Calculations on KSr4(BO3)3 (Ama2) with r2SCAN shifted to the HSE06 gap yield a refractive index n (λ → ∞) of 1.69, an ε∞ of 2.86, a real part of the complex refractive index at 589 nm of 1.71, an optical anisotropy Δn in the long-wavelength limit of 0.028, an optical anisotropy Δn (589 nm) of 0.029 and an Abbe's number of 63.

Calculations on C8H11BO4 (P-1) with r2SCAN+rVV10 shifted to the HSE06 gap yield a refractive index n (λ → ∞) of 1.72, an ε∞ of 2.95, a real part of the complex refractive index at 589 nm of 1.76, an optical anisotropy Δn in the long-wavelength limit of 0.374, an optical anisotropy Δn (589 nm) of 0.428 and an Abbe's number of 23.

With r2SCAN+U+rVV10 shifted to the HSE06 gap, we obtain for Rb3NaMn2Br8 (P-3m1) a refractive index n (λ → ∞) of 1.69, an ε∞ of 2.87, a real part of the complex refractive index at 589 nm of 1.72, an optical anisotropy Δn in the long-wavelength limit of 0.034, an optical anisotropy Δn (589 nm) of 0.036 and an Abbe's number of 32.

With r2SCAN shifted to the HSE06 gap, we obtain for CaUMo4O16 (P2/c) a refractive index n (λ → ∞) of 2.09, an ε∞ of 4.38, a real part of the complex refractive index at 589 nm of 2.16, an optical anisotropy Δn in the long-wavelength limit of 0.030, an optical anisotropy Δn (589 nm) of 0.030 and an Abbe's number of 23.

Calculations on Lu2GeI2 (R-3m) with r2SCAN+rVV10 shifted to the HSE06 gap yield a refractive index n (λ → ∞) of 3.24, an ε∞ of 10.5, a real part of the complex refractive index at 589 nm of 2.85, an optical anisotropy Δn in the long-wavelength limit of 0.689, an optical anisotropy Δn (589 nm) of 0.419 and a photon energy at which the direct absorption coefficient reaches 1 μm⁻¹ of 1.13 eV.

With r2SCAN shifted to the HSE06 gap, we obtain for Sc2Se3 (Fddd) a refractive index n (λ → ∞) of 2.83, an ε∞ of 8.02, a real part of the complex refractive index at 589 nm of 3.32, an optical anisotropy Δn in the long-wavelength limit of 0.014, an optical anisotropy Δn (589 nm) of 0.063 and a photon energy at which the direct absorption coefficient reaches 1 μm⁻¹ of 2.31 eV.

With r2SCAN shifted to the HSE06 gap, we obtain for KH3PO3F (P2_1/c) a refractive index n (λ → ∞) of 1.47, an ε∞ of 2.17, a real part of the complex refractive index at 589 nm of 1.48, an optical anisotropy Δn in the long-wavelength limit of 0.022, an optical anisotropy Δn (589 nm) of 0.023 and an Abbe's number of 80.

With r2SCAN+rVV10 shifted to the HSE06 gap, we obtain for CsRb3Br4 (Cmmm) a refractive index n (λ → ∞) of 1.61, an ε∞ of 2.58, a real part of the complex refractive index at 589 nm of 1.63, an optical anisotropy Δn in the long-wavelength limit of 0.001, an optical anisotropy Δn (589 nm) of 0.001 and an Abbe's number of 38.

Calculations on MnIn(BO3)2 (P-1) with r2SCAN+U shifted to the HSE06 gap yield a refractive index n (λ → ∞) of 1.91, an ε∞ of 3.63, a real part of the complex refractive index at 589 nm of 1.95, an optical anisotropy Δn in the long-wavelength limit of 0.229, an optical anisotropy Δn (589 nm) of 0.270 and an Abbe's number of 24.

With r2SCAN shifted to the HSE06 gap, we obtain for NaErGeO4 (Pnma) a refractive index n (λ → ∞) of 1.72, an ε∞ of 2.96, a real part of the complex refractive index at 589 nm of 1.74, an optical anisotropy Δn in the long-wavelength limit of 0.027, an optical anisotropy Δn (589 nm) of 0.028 and an Abbe's number of 51.

Calculations on Li3CePu2Se6 (C2/m) with r2SCAN shifted to the HSE06 gap yield a refractive index n (λ → ∞) of 2.33, an ε∞ of 5.41, a real part of the complex refractive index at 589 nm of 2.44, an optical anisotropy Δn in the long-wavelength limit of 0.159, an optical anisotropy Δn (589 nm) of 0.203 and a photon energy at which the direct absorption coefficient reaches 1 μm⁻¹ of 2.49 eV.

With r2SCAN+rVV10 shifted to the HSE06 gap, we obtain for Ca3SbP (C2/m) a refractive index n (λ → ∞) of 2.74, an ε∞ of 7.51, a real part of the complex refractive index at 589 nm of 3.38, an optical anisotropy Δn in the long-wavelength limit of 0.064, an optical anisotropy Δn (589 nm) of 0.205 and a photon energy at which the direct absorption coefficient reaches 1 μm⁻¹ of 1.91 eV.